r2SCAN run on monoclinic GeIn₂S₄ (space group C2/m, #12) finished: volume per atom = 22 Å3/atom